First-principles data

Calculations on Na<sub>6</sub>Zn<sub>3</sub>(AsO<sub>4</sub>)<sub>4</sub> in I-43d with r2SCAN yield a volume per atom of 15.1 Å³ per atom.